Simulation summary

DFT-PBEsol run on BaSrGa6Al2 (space group Pmn2_1, no. 31), 2 + 2 superlattice finished: heat of formation = -0.4 eV atom⁻¹
DFT-PBEsol run on La2C2N4BrCl (space group P-1), 2 + 2 superlattice finished: heat of formation = -1.3 eV atom⁻¹